Simulation summary

With r²SCAN+rVV10, we obtain for hcp Y (P63/mmc) an electronic density of states near the Fermi level (within about 0.2 eV) of 1.801 states/eV per atom and a Fermi velocity averaged over the Fermi surface of 3.045 10⁵ m/s.

With rev-vdW-DF2, we obtain for SnWTe4 (tin tungsten telluride) (P-6m2) (ε_biax = +1.5% in the (0001) plane) an electronic density of states near the Fermi level (within about 0.2 eV) of 0.389 states/eV per atom and an avg. in-plane stress (+ = tension) of 1.592 GPa.

Calculations on InGaSb2 (indium gallium antimonide) (Cm) with AM05 yield an electronic density of states near the Fermi level (within about 0.2 eV) of 0.392 states/eV per atom.

With DFT (LDA), we obtain for NiAs-type MoN (P63/mmc) an electronic density of states near the Fermi level (within about 0.2 eV) of 0.792 states/eV per atom and a Fermi velocity averaged over the Fermi surface of 3.674 10⁵ m/s.

With WC, we obtain for TaSSe (P-6m2) an electronic density of states near the Fermi level (within about 0.2 eV) of 0.790 states/eV per atom.

With DFT (PBE), we obtain for TiCuAl4 (Amm2) (+0.5% biaxial strain in the (001) plane) an electronic density of states near the Fermi level (within about 0.2 eV) of 0.333 states/eV per atom, an E(ε) − E(0) of 0.360 meV atom⁻¹ and an avg. in-plane stress (+ = tension) of 0.920 GPa.

With rev-vdW-DF2, we obtain for SnReSe4 (tin rhenium selenide) (P3m1) (at 0.5 GPa) an electronic density of states near the Fermi level (within about 0.2 eV) of 0.498 states/eV per atom, a spin polarisation in the vicinity of the Fermi level of 53.89 % and a highest spin magnetic moment among all atomic sites of 0.836 μB.

With rev-vdW-DF2, we obtain for ZrTiGe2 (zirconium titanium germanide) (R-3m) (-1.6% uniaxial deformation along [0001]) an electronic density of states near the Fermi level (within about 0.2 eV) of 0.256 states/eV per atom, an E(ε) − E(0) of 0.431 meV atom⁻¹ and an axial stress under uniaxial loading (tensile positive) of -0.588 GPa.

With r²SCAN+rVV10, we obtain for WReS2Se2 (P-6m2) (+1.5% biaxial strain in the (0001) plane) an electronic density of states near the Fermi level (within about 0.2 eV) of 0.546 states/eV per atom, an E(ε) − E(0) of 4.509 meV atom⁻¹ and an avg. in-plane stress (+ = tension) of 2.310 GPa.

With AM05, we obtain for A15 Nb3Sb (ε_biax = -2.4% in the (001) plane) (remark: doubtful) an electronic density of states near the Fermi level (within about 0.2 eV) of 0.448 states/eV per atom.

With DFT (PBE), we obtain for TiMoN (titanium molybdenum nitride) (I-4m2) an electronic density of states near the Fermi level (within about 0.2 eV) of 0.567 states/eV per atom, a free-carrier plasma energy averaged over all directions of 2.932 eV, a bare in-plane plasma frequency ω_p,ab of 2.988 eV, a c-axis unscreened plasma energy of 2.815 eV, an orientation-averaged ρλ product of 17.87 10⁻¹⁶ Ω m² and a basal-plane ρλ of 18.29 10⁻¹⁶ Ω m².

With DFT (LDA), we obtain for a freestanding sheet of TaSnS3Se (both in-plane lattice constants changed by +4%) an electronic density of states near the Fermi level (within about 0.2 eV) of 0.334 states/eV per atom.